Compound  Space group  Functional  Hole mass (harmonic mean over directions) [m_e]  Shear modulus (Hill average) [GPa]  Young's modulus (Hill average) [GPa]  Elastic constant C11 [GPa]  Elastic constant C12 [GPa]
Ba2PbTe3  P-3m1  DFT-LDA  0.523  20.78  53.61  68.92  21.69